Computed values

[r2SCAN+U] Na2Mn2As3O11 (space group P1), element: Na: calculated Eg (Na fully extracted) = 1.95 eV
[r2SCAN+rVV10] VNaCsSe3 (space group Cmcm): calculated Eg (Na fully extracted) = 0.00 eV
[r2SCAN+U] pyroxene MnNaGe2O6: calculated Eg (Na fully extracted) = 2.06 eV
[r2SCAN+U] Na2Mn3(AsO4)3 (space group C2/c), element: Na: calculated Eg (Na fully extracted) = 1.37 eV